Computed values

Compound & Functional & Remark & Dissociation energy at 0 K [eV] \\
\hline
gas-phase NH$_{2}$ elimination from SnH(NH$_{2}$)$_{2}$⁻ yielding SnH(NH$_{2}$)⁻ & ωB97M-V//ωB97X-D3(BJ) & not checked against measurements & 2.94 \\